tetragonal Pt<sub>2</sub>Pd in I4/mmm, #139, neutral Pt-site vacancy (VPt), Pd-rich limit, 27-atom supercell by r²SCAN-L (remark: doubtful: it includes the strain energy of another functional's geometry) → energy of formation 0.69 eV
TiSn2TaS8 in P2/m by r²SCAN+D3(BJ) → length of lattice vector a 5.791 Å, b-axis lattice constant 3.518 Å, c 12.70 Å, density 4.639 g/cm³, mean NN distance 2.474 Å, β (conventional cell) 90.16 deg
Zr<sub>3</sub>Fe<sub>2</sub>Rh, slab cut parallel to the (110) plane, ~9 Å slab cut parallel to the {110} planes of the cubic parent structure by HSE12 → theoretical energy gap 0.00 eV
Si6CGe5 in C222, Ga substituting for Si (next to 1 C), 1 in 12 by MACE-MPA-0 (machine-learned potential) → substitution energy E<sub>sub</sub> -0.10 eV
orthorhombic SrIrIn<sub>2</sub>Ga<sub>2</sub> in Pmma, #51 by PBEsol → mean density of states in a window of roughly ±0.4 eV centred on E<sub>F</sub> 0.286 states/eV per atom
monoclinic TiVS<sub>3</sub>(100) in P2<sub>1</sub>/m, #11, slab thickness = 11.4 Å by r2SCAN (remark: doubtful) → surface energy σ 0.60 J/m2
orthorhombic ordered InP<sub>0.25</sub>As<sub>0.75</sub>(100) in Pmn2<sub>1</sub>, #31, slab thickness = 8.5 Å by PBEsol → theoretical E<sub>g</sub> (direct) 0.942 eV
trigonal Zr<sub>2</sub>Pt<sub>2</sub>Se<sub>7</sub>Te in P3m1, #156, Sc substitutional on Zr (ScZr) (site 1 of 2), on 1 of 6 sublattice sites by LDA → mean density of states in a window of roughly ±0.4 eV centred on E<sub>F</sub> 0.189 states/eV per atom
BaMgAg2In in I-4m2, (100) surface, 4.5 Å film by PBEsol (remark: doubtful) → mean density of states in a window of roughly ±0.2 eV centred on E<sub>F</sub> 0.507 states/eV per atom
orthorhombic Zr<sub>2</sub>IrPtSi<sub>2</sub> in Pmn2<sub>1</sub>, #31, neutral Zr-on-Ir antisite defect (ZrIr), 24-atom supercell, elemental reference states by PBEsol → energy of formation 2.21 eV
monoclinic Ta<sub>5</sub>Cu(110) in C2/m, #12, slab thickness = 12.8 Å by PBEsol → work function Φ 3.92 eV
tetragonal TaPd<sub>6</sub>Al in P4/mmm, #123, In substitutional on Pd (InPd) (next to 4 Al and 8 Pd), on 1 of 24 sublattice sites by r²SCAN+SOC → substitution energy E<sub>sub</sub> 0.86 eV
Ca2MgCu4 in I4/mcm by mBEEF → mean density of states in a window of roughly ±0.4 eV centred on E<sub>F</sub> 0.428 states/eV per atom
Ti5Sn3 in P63/mcm, Bi substituting for Sn, 1 in 12 by PET-OMat-S (machine-learned potential) → substitution energy E<sub>sub</sub> 0.63 eV
hexagonal CaMg<sub>14</sub>Hf in P-6m2, #187, neutral Mg-site vacancy (VMg) (next to 2 Hf and 10 Mg), periodic cell with 32 atoms by BLYP → mean density of states in a window of roughly ±0.4 eV centred on E<sub>F</sub> 0.584 states/eV per atom
tetragonal GaSiTe<sub>4</sub> in I-4, #82, Al substitutional on Ga (AlGa), on 1 of 8 sublattice sites by LDA (remark: doubtful: it includes the strain energy of another functional's geometry) → substitution energy E<sub>sub</sub> -0.31 eV